DFT results

With GGA-PBEsol, we obtain for the band of the O-H stretch of OH bonded to Si (one mode per cell) at the reacting site after the step O-H* + MoO2Cl2 → O-MoO2Cl* + HCl on OH-modified Si(111) with one Si–OH bond at every surface Si atom (1.2 nm² per periodic cell) (remark: an idealized termination; the product may have lower forms) an ω_harm of 3638 cm⁻¹. With PBEsol at r2SCAN's lattice, we obtain for a pair made of a substitutional gallium impurity at the aluminum site and a substitutional nitrogen impurity at the oxygen site in α-aluminium oxide in R-3c (charge -1, C1 symmetry, local vibrational mode: the only one) (remark: its lab check passed, but had no case like this) a harmonic vibrational wavenumber of 931 cm⁻¹.